Computed values

Calculations on a regular Zn-O bond near the interface of amorphous Al2O3 on amorphous InGaZn4O7 (0.1 Å into the amorphous InGaZn4O7 from interface 2, total charge 0, reaction: Zn-O + H2O → Zn-OH + H-O) with HSE06 hybrid DFT (remark: one path at one site in one model; the bonds that change differ from those named; an end point may not be fully relaxed; more than one step, with one saddle converged; not checked against measurements) yield a relative energy of the transition state (zero: separated neutral site and H₂O gas molecule) of 1.58 eV.
Calculations on a regular Si-O bond near the interface of orthorhombic Hf0.5Zr0.5O2(100) on amorphous SiO2 (0.6 Å into the amorphous SiO2 from interface 1, total charge 0, reaction: among the atoms of Si-O + H2O, a step that breaks Hf-O, Hf-O and O-H and forms Hf-O and O-H) with HSE06 hybrid DFT (remark: one path at one site in one model; a more direct path may be much lower; not checked against measurements) yield a relative energy of the transition state (zero: separated neutral site and H₂O gas molecule) of 1.00 eV.
Calculations on a regular Si-O bond near the interface of HfO2/SiO2 on Si(001) (1.7 Å into the amorphous SiO2 from interface 1, the upper (001) face of Si against SiO2, total charge 0, reaction: among the atoms of Si-O + H2O, a step that breaks Hf-O and O-H and forms O-H and Si-O) with r2SCAN+rVV10 (remark: one path at one site in one model; a more direct path may be much lower; not checked against measurements) yield a relative energy of the transition state (zero: separated neutral site and H₂O gas molecule) of 1.16 eV.
With HSE06 hybrid DFT, we obtain for a regular Al-O bond near the interface of Al2O3 on Al0.25Ga0.75N(0001) (1.6 Å into the amorphous Al2O3 from interface 1, the Ga face, (0001), of Al0.25Ga0.75N against Al2O3, total charge 0, reaction: among the atoms of Al-O + H2O, a step that breaks Ga-O, O-Al, O-Al, Al-O and O-H and forms Ga-O, Al-O, O-H, O-Al, Al-O, Al-O and Al-O) (remark: one path at one site in one model; a more direct path may be much lower; not checked against measurements) a relative energy of the transition state (zero: separated neutral site and H₂O gas molecule) of 2.19 eV.
Calculations on a normal Zn-O bond near the amorphous SiO₂/amorphous InGaZnO₄ interface (model 2) (0.1 Å into the amorphous SiO2 from interface 1, total charge 0, reaction: Zn-O + H2O → Zn-OH + H-O) with r2SCAN+rVV10 (remark: one path at one site in one model; not checked against measurements) yield a relative energy of the transition state (zero: separated neutral site and H₂O gas molecule) of 0.22 eV and a relative energy of the final state (zero: separated neutral site and H₂O gas molecule) of -0.44 eV.
Calculations on near-interface V_O for SiO₂ on the polar c-plane faces of 4H-SiC (0.9 Å into the amorphous SiO2 from interface 1, the Si face, (0001), of 4H-SiC against SiO2, total charge 0, reaction: Si-Si + H2O → Si-OH + H-Si) with r2SCAN+rVV10 (remark: one path at one site in one model; the bonds that change differ from those named; an end point may not be fully relaxed; more than one step, with one saddle converged; not checked against measurements) yield a relative energy of the transition state (zero: separated neutral site and H₂O gas molecule) of 1.35 eV.